Simulation summary

compound	method	remark	result
gas-phase reaction [Mg(OH)2]2 → 2 Mg(OH)2	r²SCAN-D4//PBE0-D3(BJ)	not checked against measurements	ΔH_diss(298 K) 290.7 kJ/mol
the gas-phase reaction [LuBr3]2 → 2 LuBr3	CCSD(T)//PBE0-D3(BJ)	not checked against measurements	ΔH_diss(298 K) 219.1 kJ/mol
gas-phase reaction [BBr3]2 → 2 BBr3	PBE0-D3(BJ)	not checked against measurements; the dimer is a loose pair	ΔH_diss(298 K) 10.9 kJ/mol; reaction entropy at 298 K and 1 bar 138 J/(mol K)
gas-phase reaction [Ti(NH2)4]2 → 2 Ti(NH2)4	r²SCAN-D4//PBE0-D3(BJ)	not checked against measurements	ΔH_diss(298 K) 97.2 kJ/mol
the gas-phase reaction [ZnMeF]2 → 2 ZnMeF	ωB97M(2)//PBE0-D3(BJ)	not checked against measurements	ΔH_diss(298 K) 111.0 kJ/mol
the gas-phase reaction [AlMe2(OEt)]2 → 2 AlMe2(OEt)	r²SCAN-D4//PBE0-D3(BJ)	not checked against measurements	ΔH_diss(298 K) 251.2 kJ/mol
gas-phase reaction [YI3]2 → 2 YI3	r²SCAN-D4//PBE0-D3(BJ)	not checked against measurements	ΔH_diss(298 K) 186.2 kJ/mol
gas-phase reaction [Sr(OMe)2]2 → 2 Sr(OMe)2	ωB97M-V//PBE0-D3(BJ)	not checked against measurements	ΔH_diss(298 K) 231.8 kJ/mol; reaction free energy at 298 K and 1 bar 177 kJ/mol; reaction free energy at 500 K and 1 bar 136 kJ/mol; reaction free energy at 700 K and 1 bar 94 kJ/mol
gas-phase reaction [GaPh3]2 → 2 GaPh3	r²SCAN-D4//PBE0-D3(BJ)	not checked against measurements; the dimer is a loose pair	ΔH_diss(298 K) 61.4 kJ/mol
gas-phase reaction [MoOCl4]2 → 2 MoOCl4	CCSD(T)//PBE0-D3(BJ)	not checked against measurements	ΔH_diss(298 K) 42.3 kJ/mol
gas-phase reaction [BF3]2 → 2 BF3	ωB97M(2)//PBE0-D3(BJ)	not checked against measurements; the dimer is a loose pair	ΔH_diss(298 K) 4.4 kJ/mol
gas-phase reaction [MgEt2]2 → 2 MgEt2	r²SCAN-D4//PBE0-D3(BJ)	not checked against measurements	ΔH_diss(298 K) 124.4 kJ/mol
gas-phase reaction [Zr(SH)4]2 → 2 Zr(SH)4	PBE0-D3(BJ)	not checked against measurements	ΔH_diss(298 K) 148.2 kJ/mol; reaction entropy at 298 K and 1 bar 221 J/(mol K)
gas-phase reaction [InMe3]2 → 2 InMe3	ωB97M(2)//PBE0-D3(BJ)	-	ΔH_diss(298 K) 34.7 kJ/mol
gas-phase reaction [Ti(iPr)4]2 → 2 Ti(iPr)4	r²SCAN-D4//PBE0-D3(BJ)	not checked against measurements; the dimer is a loose pair	ΔH_diss(298 K) 18.8 kJ/mol
the gas-phase reaction [CoBr2]2 → 2 CoBr2	ωB97M(2)//PBE0-D3(BJ)	not checked against measurements; a ground state's spin is unsure	ΔH_diss(298 K) 123.9 kJ/mol
gas-phase reaction [Sc(OMe)3]2 → 2 Sc(OMe)3	ωB97M-V//PBE0-D3(BJ)	not checked against measurements; unsure, as CCSD(T) disagrees	ΔH_diss(298 K) 255.2 kJ/mol; reaction free energy at 298 K and 1 bar 191 kJ/mol; reaction free energy at 500 K and 1 bar 145 kJ/mol; reaction free energy at 700 K and 1 bar 101 kJ/mol
gas-phase reaction Cu2I2 → 2 CuI	r²SCAN-D4//PBE0-D3(BJ)	not checked against measurements	dissociation enthalpy ΔH_diss at 298 K 247.0 kJ/mol
gas-phase reaction [ZnCl(NEtMe)]2 → 2 ZnCl(NEtMe)	ωB97M(2)//PBE0-D3(BJ)	not checked against measurements	ΔH_diss(298 K) 186.4 kJ/mol
gas-phase reaction [Sc(OH)3]2 → 2 Sc(OH)3	r²SCAN-D4//PBE0-D3(BJ)	not checked against measurements	ΔH_diss(298 K) 261.9 kJ/mol
the gas-phase reaction [ZnH2]2 → 2 ZnH2	ωB97M(2)//PBE0-D3(BJ)	not checked against measurements	ΔH_diss(298 K) 52.2 kJ/mol
gas-phase reaction [Al(NH2)3]2 → 2 Al(NH2)3	CCSD(T)//PBE0-D3(BJ)	not checked against measurements; a structure keeps a stray imaginary mode	ΔH_diss(298 K) 213.1 kJ/mol
gas-phase reaction [BH2(OiPr)]2 → 2 BH2(OiPr)	PBE0-D3(BJ)	not checked against measurements	ΔH_diss(298 K) 55.1 kJ/mol; reaction entropy at 298 K and 1 bar 213 J/(mol K)
gas-phase reaction [Zr(OH)4]2 → 2 Zr(OH)4	r²SCAN-D4//PBE0-D3(BJ)	not checked against measurements	ΔH_diss(298 K) 138.6 kJ/mol
gas-phase reaction [ZnI2]2 → 2 ZnI2	ωB97M(2)//PBE0-D3(BJ)	not checked against measurements	ΔH_diss(298 K) 77.3 kJ/mol
gas-phase reaction [BCl2(NEtMe)]2 → 2 BCl2(NEtMe)	ωB97M-V//PBE0-D3(BJ)	not checked against measurements	ΔH_diss(298 K) 64.1 kJ/mol; reaction free energy at 298 K and 1 bar -13 kJ/mol; reaction free energy at 500 K and 1 bar -63 kJ/mol; reaction free energy at 700 K and 1 bar -111 kJ/mol
gas-phase reaction [Zn(nPr)2]2 → 2 Zn(nPr)2	r²SCAN-D4//PBE0-D3(BJ)	not checked against measurements; the dimer is a loose pair	ΔH_diss(298 K) 28.9 kJ/mol
gas-phase reaction [Ga(iBu)3]2 → 2 Ga(iBu)3	ωB97M-V//PBE0-D3(BJ)	the dimer is a loose pair	ΔH_diss(298 K) 32.2 kJ/mol; reaction free energy at 298 K and 1 bar -24 kJ/mol; reaction free energy at 500 K and 1 bar -66 kJ/mol; reaction free energy at 700 K and 1 bar -108 kJ/mol
the gas-phase reaction [In(NEtMe)3]2 → 2 In(NEtMe)3	ωB97M(2)//PBE0-D3(BJ)	not checked against measurements	ΔH_diss(298 K) 197.0 kJ/mol
gas-phase reaction [Cd(OMe)2]2 → 2 Cd(OMe)2	PBE0-D3(BJ)	not checked against measurements	ΔH_diss(298 K) 140.5 kJ/mol; reaction entropy at 298 K and 1 bar 159 J/(mol K)
gas-phase reaction [SbBr3]2 → 2 SbBr3	ωB97M(2)//PBE0-D3(BJ)	not checked against measurements; the dimer is a loose pair	ΔH_diss(298 K) 28.0 kJ/mol
gas-phase reaction [Zr(OMe)4]2 → 2 Zr(OMe)4	ωB97M-V//PBE0-D3(BJ)	not checked against measurements	ΔH_diss(298 K) 138.7 kJ/mol; reaction free energy at 298 K and 1 bar 89 kJ/mol; reaction free energy at 500 K and 1 bar 55 kJ/mol; reaction free energy at 700 K and 1 bar 23 kJ/mol